Simulation summary

Crystal; Space group; Case; Method; Result
Hf; P63/mmc; Mg on Hf's site; r²SCAN; "Mg site moment, m(Mg) 0 μB; Ω_rel -1.6 Å³; nearest Mg–Hf separation 3.13 Å"
Ti5Si3; P63/mcm; Mg_i migration; r²SCAN; "μ(Mg) in the lowest-energy state 0 μB; relaxation volume in the lowest-energy state 17.5 Å³; minimum Mg-Ti distance in the ground state 2.55 Å; minimum Mg-Si distance in the ground state 3.13 Å"